We ran PET-OMAD-S (machine-learned potential) on BiCuO2 (#194) (remark: without LO-TO splitting) and found that its maximum zone-center phonon frequency (no LO-TO splitting) is 678 cm-1.

We ran HSE06 on HfTi2SiC4 (#156) and found that its theoretical band gap is 1.3 eV.